DFT results

* gas-phase dissociative electron attachment e⁻ + SeH(iPr) → Se(iPr)⁻ + H: ωB97M-V//ωB97X-D3(BJ) (remark: not checked against measurements) thermochemical threshold energy at 0 K 1.37 eV